single oxygen vacancy with an added NH unit near the amorphous HfO2/amorphous In2O3 heterointerface, distance from interface 1 into the amorphous HfO2: 2.0 Å
functional: r2SCAN
remark: one site in one model; a metastable level in HSE06; the passivant doesn't stay bonded at the defect; the defect moves or rebonds away from this site; a nearby site is lower; a lower state of another sort isn't counted; includes a wider rearrangement of the stack; the same calculation in HSE06 missed its lab check
defect level (+6/+5) above EV of a-In2O3: 0.58 eV